1. PrMn<sub>2</sub>Si<sub>2</sub> [I4/mmm, #139]: HSE06 calculated E<sub>g</sub> 0.00 eV
2. Rb2NaAgTiSe4 [C222], at 2 GPa: r2SCAN longest Se bond length in the first coordination shell 2.749 Å, volume strain ε<sub>V</sub> -8.489 %
3. PbCd<sub>3</sub>Se<sub>3</sub>S [Cm, #8]: SevenNet-0+D3(BJ) (machine-learned potential) polycrystalline shear modulus in the Voigt-Reuss-Hill approximation 7.11 GPa, Young's modulus (Voigt–Reuss–Hill average) 20.11 GPa, Γ-point frequency of the computational cell's topmost phonon branch 253.1 cm⁻¹, alloy formation enthalpy from the I-42m parent compounds PbCd<sub>3</sub>Se<sub>4</sub> and PbCd<sub>3</sub>S<sub>4</sub> -1.808 meV atom⁻¹, ν<sub>H</sub> 0.414, polycrystalline longitudinal sound velocity 2.929 km s⁻¹
4. MgZrCu [P4/nmm, #129]: PET-OMat-S (machine-learned potential) cell volume per atom 18.9 A^3/atom
5. ScPt2Zn3 [P6/mmm], -0.5% biaxial strain in the (0001) plane: r2SCAN lowest optical-branch frequency at the BZ center (negative for an imaginary mode) 42.79 cm⁻¹
6. ZnPb3S3Se [R3m]: r2SCAN crystal density 7.328 g/cm3, cell parameter a 4.077 Å
7. ScCdAg<sub>2</sub> [P4mm, #99]: PBEsol lowest optical-branch frequency at the BZ center (negative for an imaginary mode) 103.2 cm⁻¹, phonon-limited basal-plane resistivity at 300 K 21.56 uOhm cm, e-ph resistivity at 300 K (I ∥ c) 21.27 uOhm cm, electron-phonon coupling constant λ 0.377, 300 K electron mean free path 5.947 nm
8. PtPb2 [Fm-3m]: LDA+SOC compression modulus 92 GPa